Calculations on a slab model of the (110) surface of AgInNaY (thickness ≈ 8 Å, Zn substituted for the outermost In) with PBEsol yield a WF of 3.2 eV. Calculations on a (010)-oriented NbZn₂Zr surface (Amm2) (thickness t = 6.3 Å) with PBE yield a WF of 3.6 eV. Calculations on a (101̄0)-oriented AlAu₂Mg surface (P6₃/mmc) (thickness t = 11.5 Å) with r²SCAN+D3(BJ)-ATM yield a WF of 4.2 eV. Calculations on a (100)-oriented Cu₅Ir surface (C2/m) (thickness t = 6.3 Å) with r2SCAN yield a WF of 5.1 eV. Calculations on a (010)-oriented Au₂GeNa₂Pb surface (Cm) (thickness t = 9.3 Å) with LDA yield a WF of 3.7 eV. Calculations on the (0001) surface of C40 NbSi2 (P6422) (8.8 Å film) with vdW-DF-C09 yield a WF of 4.0 eV. Measurements on NbSi2 (P6222) find a work function of 4.34 eV. With PBE, we obtain for a (0001)-oriented Ga₃Ni₂ surface (P3̄m1) (thickness t = 4.9 Å) a WF of 4.6 eV. With PBEsol, we obtain for the (100) surface of GeSi2C2Sn (Imm2) (9.3 Å film) a WF of 4.4 eV. Calculations on a (001)-oriented C₅Ta₃V₂ surface (Immm) (thickness t = 7.7 Å) with PBE yield a WF of 4.2 eV. Calculations on a (0001) film of Fe3Sn (about 8 Å thick, with Ge for the outermost Sn) with optB88-vdW yield a WF of 4.5 eV. With r2SCAN, we obtain for a (0001)-oriented Co₂Ni surface (P3̄m1) (thickness t = 12.0 Å) a WF of 5.2 eV. Calculations on the (001) surface of MoGe2 (Pnma) (12.8 Å film) with LDA yield a WF of 4.0 eV. Calculations on a (100)-oriented orthorhombic osmium diboride surface (thickness t = 7.2 Å) with PBE yield a WF of 5.1 eV. With PBE, we obtain for a neutral vacant tin site (next to 6 Se) in a sheet of SSe₅Sn₃ (27-atom simulation cell) (remark: doubtful) a WF of 5.8 eV. With LDA, we obtain for a (110)-oriented AgAl₃Cu₂ surface (P2/m) (thickness t = 7.1 Å) a WF of 4.6 eV. Calculations on the (11-20) surface of LiFeN (P63mc) (5.9 Å film) with PBEsol (remark: doubtful) yield a WF of 3.3 eV. Calculations on substitutional tin on the antimony site (next to 6 Te) in a sheet of GeSb₂SeTe₃ (doped with 25% tin) with PBE (remark: doubtful) yield a WF of 4.3 eV. Calculations on the (11-20) surface of WMo2C3 (P-6m2) (5.8 Å film) with r²SCAN+SOC yield a WF of 4.4 eV. Calculations on the (0001) surface plane of Fe₂O₃ (diiron trioxide) (R3̄c) (thickness t = 6.6 Å) with PBEsol yield a WF of 4.2 eV. When it is measured, the work function is 5.4 eV (α, single crystal, (0001) face, polished and annealed). With r2SCAN, we obtain for a (001)-oriented Ge₅SiTa₃ surface (C2) (thickness t = 6.8 Å) a WF of 4.4 eV. Calculations on a (112̄0)-oriented WC-type niobium(III) nitride surface (P6̄m2) (thickness t = 5.9 Å) with PBE yield a WF of 4.0 eV. Experimentally, NbN (phase not stated) has a work function of 3.92 eV. Calculations on the (11-20) surface of NaBa3N (P63/mmc) (16.7 Å film) with r²SCAN+D3(BJ) yield a WF of 2.6 eV. Calculations on the (100) surface of MnP-type CrP (Pnma) (7.9 Å film) with PBEsol (remark: doubtful) yield a WF of 5.0 eV. Calculations on a (112̄0)-oriented WC-type molybdenum monophosphide surface (thickness t = 9.6 Å) with LDA yield a WF of 4.8 eV.